According to r²SCAN, Ba on Hf's site next to N on O's site in monoclinic HfO2 [P21/c] (charge -1, at a 3-fold site of O, C1 symmetry, atom: the defect's N, with 1 O, 3 Hf and 1 Ba as neighbours) has an on-site force constant (stiffest axis, with all other atoms held) of 33.5 eV/Å², an on-site force constant (middle axis, with all other atoms held) of 18.5 eV/Å² and an on-site force constant (softest axis, with all other atoms held) of 5.96 eV/Å². According to r²SCAN, the H_i–H_i pair in β-Ga2O3 [C2/m] (charge 0, Cs symmetry, atom: one of the defect's two H, with 1 H as neighbours) (remark: the structure may be metastable in r2SCAN) has an on-site force constant (stiffest axis, with all other atoms held) of 36.9 eV/Å², an on-site force constant (middle axis, with all other atoms held) of 3.02 eV/Å², an on-site force constant (softest axis, with all other atoms held) of 2.54 eV/Å² and a harmonic zero-point energy with H less that with D of 74 meV. According to r²SCAN, the Li_i–C_Si pair in low quartz (O2Si) (charge 0, C1 symmetry, atom: the defect's C, with 3 O as neighbours) has an on-site force constant (stiffest axis, with all other atoms held) of 50.5 eV/Å², an on-site force constant (middle axis, with all other atoms held) of 38.2 eV/Å² and an on-site force constant (softest axis, with all other atoms held) of 22.1 eV/Å². At the r²SCAN level, interstitial H next to interstitial N in wurtzite GaN [P63mc] (charge +1, C1 symmetry, atom: the defect's H, with 1 N as neighbours) shows an on-site force constant (stiffest axis, with all other atoms held) of 35.1 eV/Å², an on-site force constant (middle axis, with all other atoms held) of 7.81 eV/Å², an on-site force constant (softest axis, with all other atoms held) of 4.49 eV/Å² and a harmonic zero-point energy with H less that with D of 99 meV. According to r²SCAN, the H_i–C_Si pair in 4H-CSi (4H polytype, charge +1, Cs symmetry, atom: the defect's C, with 3 C and 1 H as neighbours) has an on-site force constant (stiffest axis, with all other atoms held) of 29.1 eV/Å², an on-site force constant (middle axis, with all other atoms held) of 28.7 eV/Å² and an on-site force constant (softest axis, with all other atoms held) of 19.1 eV/Å². According to r²SCAN, the V_Si–N_Si pair in diamond cubic Si [Fd-3m] (charge +1, C3v symmetry, atom: the defect's N, with 3 Si as neighbours) has an on-site force constant (stiffest axis, with all other atoms held) of 19.1 eV/Å², an on-site force constant (middle axis, with all other atoms held) of 19.0 eV/Å² and an on-site force constant (softest axis, with all other atoms held) of 5.97 eV/Å². At the r²SCAN level, the H_i–Hf_Zr pair in monoclinic O2Zr (charge -1, C1 symmetry, atom: the defect's H, with 3 Zr and 4 O as neighbours) shows an on-site force constant (stiffest axis, with all other atoms held) of 7.55 eV/Å², an on-site force constant (middle axis, with all other atoms held) of 6.62 eV/Å², an on-site force constant (softest axis, with all other atoms held) of 2.91 eV/Å² and a harmonic zero-point energy with H less that with D of 65 meV. According to r²SCAN, interstitial N in β-Si3N4 [P63/m] (charge -3, C3h symmetry, atom: the defect's N, with 3 Si as neighbours) has an on-site force constant (stiffest axis, with all other atoms held) of 41.2 eV/Å², an on-site force constant (middle axis, with all other atoms held) of 41.2 eV/Å² and an on-site force constant (softest axis, with all other atoms held) of 9.33 eV/Å². At the r²SCAN level, the point defect Si_In in bixbyite In2O3 [Ia-3] (charge +1, S6 symmetry, atom: the defect's Si, with 6 O as neighbours) (remark: further local modes may be missing) shows an on-site force constant (stiffest axis, with all other atoms held) of 18.9 eV/Å², an on-site force constant (middle axis, with all other atoms held) of 18.7 eV/Å² and an on-site force constant (softest axis, with all other atoms held) of 15.9 eV/Å². At the r²SCAN level, the C_O–C_O pair in α-Al2O3 (charge +2, C1 symmetry, atom: the other of the defect's two C, with 1 C and 2 Al as neighbours) shows an on-site force constant (stiffest axis, with all other atoms held) of 78.5 eV/Å², an on-site force constant (middle axis, with all other atoms held) of 11.8 eV/Å² and an on-site force constant (softest axis, with all other atoms held) of 5.88 eV/Å². At the r²SCAN level, the O_N–N_O pair in sinoite (N2OSi2) (charge 0, C1 symmetry, atom: the defect's N, with 2 Si as neighbours) shows an on-site force constant (stiffest axis, with all other atoms held) of 76.2 eV/Å², an on-site force constant (middle axis, with all other atoms held) of 10.2 eV/Å² and an on-site force constant (softest axis, with all other atoms held) of 4.77 eV/Å². According to r²SCAN, N on O's site next to Si on Ga's site in InGaZnO4 [P2/m] (Ga and Zn ordered in rows, charge 0, C1 symmetry, atom: the defect's Si, with 3 O and 1 N as neighbours) has an on-site force constant (stiffest axis, with all other atoms held) of 41.3 eV/Å², an on-site force constant (middle axis, with all other atoms held) of 37.1 eV/Å² and an on-site force constant (softest axis, with all other atoms held) of 30.7 eV/Å². At the r²SCAN level, the point defect H_i in diamond-cubic Ge (at the measured lattice, charge -1, C3v symmetry, atom: the defect's H, with 1 Ge as neighbours) (remark: the cell may be too small) shows an on-site force constant (stiffest axis, with all other atoms held) of 7.51 eV/Å², an on-site force constant (middle axis, with all other atoms held) of 2.04 eV/Å², an on-site force constant (softest axis, with all other atoms held) of 2.04 eV/Å² and a harmonic zero-point energy with H less that with D of 53 meV.